Calculated properties

spin-polarized r2SCAN+rVV10 on geometries relaxed without spin predicts that a parallel-plate capacitor of wurtzite-type Al₀.₆₇Sc₀.₃₃N(0001) with both Pt(111) plates grounded (8 cation planes thick, ordered alloy with zigzag chains of the rarer cation, fcc Pt strained to fit the film, single domain, with In in place of all the outermost cations at its top interface) (remark: not checked against measurements; an interface reacted) has an energy difference between polarization states (up minus down) of -1.67 J m⁻².

PBEsol with a finer k-mesh on r2SCAN+rVV10 geometries gives a short-circuited Mo(110)/ZrO₂(001)/Mo(110) capacitor with a polar Pca2_1 film (8 cation planes thick, bcc Mo strained to fit the film, abrupt single-domain model, polarization counted from cubic fluorite, with 1/2 O removed and 1/2 N added for each outermost cation at its top interface) (remark: not checked against measurements) an energy difference between polarization states (up minus down) of -0.15 J m⁻².

LDA on r2SCAN+rVV10 geometries predicts that a (001)-oriented ferroelectric PbZr₀.₅Ti₀.₅O₃ film (P4mm) sandwiched between short-circuited nickel-terminated NiAl(001) electrodes (16 cation planes thick, ending in (Zr,Ti)O2 below and PbO above, ordered alloy, CsCl-type NiAl strained to fit the film, abrupt single-domain model) (remark: not checked against measurements) has an energy difference between polarization states (up minus down) of -0.35 J m⁻².

PBEsol with a finer k-mesh on r2SCAN+rVV10 geometries predicts that a short-circuited Ru(0001)/Hf₀.₅Zr₀.₅O₂(111)/Ru(0001) capacitor with a polar Pca2_1 film (6 cation planes thick, ordered alloy, hcp Ru strained to fit the film, abrupt single-domain model, polarization counted from cubic fluorite, with In in place of all the outermost cations and 1/2 O removed for each outermost cation at its top interface) (remark: not checked against measurements) has an energy difference between polarization states (up minus down) of -0.60 J m⁻².